First-principles data

At the r²SCAN level, an O vacancy with added N near the interface of orthorhombic Hf0.5Zr0.5O2(100) on amorphous SiO2 (0.3 Å into the orthorhombic Hf0.5Zr0.5O2 from interface 1) (remark: one site in one model; includes a wider rearrangement of the stack; the same calculation in HSE06 missed its lab check) shows an ε(+3/0) − E_VBM (orthorhombic Hf0.5Zr0.5O2) of 1.38 eV and an ε(+3/-1) − E_VBM (orthorhombic Hf0.5Zr0.5O2) of 1.39 eV.